DFT results

| crystal | space group | case | theory | avg. transverse strain εT [%] |
|---|---|---|---|---|
| ordered Bi2Se0.75S0.25 | P3m1 | +0.8% uniaxial strain parallel to [0001] | PBE | -0.229 |
| t-tellurium | - | -1% uniaxial strain parallel to [1-100] | PBE+D3(BJ) | 0.284 |